mTASK run on In4GaAs2Sb3 (space group Imm2), (100) surface, 6.7 Å film finished: calculated E_gap = 0.90 eV